DFT results

compound  case  method  remark  result
α-cristobalite SiO2(101) with 4.9 single silanols per nm²  reaction OH* + NH3 → NH2* + H2O (surface group's replacement), 1.63 nm² cell  rev-vdW-DF2//r2SCAN+rVV10  not checked against measurements  adsorption energy prior to reaction (negative values indicate binding) -0.70 eV; reaction energy with reactants and products at infinite separation 0.43 eV; final-state energy with the by-product desorbed, referenced to the isolated reactants (best site found) 0.35 eV; ΔE$_{rxn}$ from separated reactants to products still adsorbed on the surface -0.28 eV; desorption energy E$_{des}$ of the gaseous product 0.71 eV
Si(100)-p(2×2) buckled-dimer surface, adsorbate-free  reaction TaCl5 → TaCl4* + Cl* (dissociative adsorption), calculated in a cell of 1.18 square nanometers  HSE06-D3(BJ)//r2SCAN+rVV10  not checked against measurements  adsorption energy prior to reaction (negative values indicate binding) -1.55 eV; energy of reaction from the separated reactants to the product, minimized over the sites tried -2.80 eV